When argon solute at the Σ3[1-10](111) symmetrical tilt grain boundary in body-centered cubic molybdenum (solute coverage of one atom per 0.69 nm²) is calculated with RPBE (remark: the same calculation in r2SCAN missed its lab check), the segregation energy from a substitutional site in bulk Mo (negative if bound) (most stable site) is -1.64 eV.